Computed values

trigonal Mg5CdS6 (space group No. 157); derived from HSE06, and from the study of self-trapping (r2SCAN+rVV10, with the carrier's self-interaction removed), with any spin-orbit correction; calculated band gap (including any spin-orbit correction) minus the self-trapped hole level depth: 2.62 eV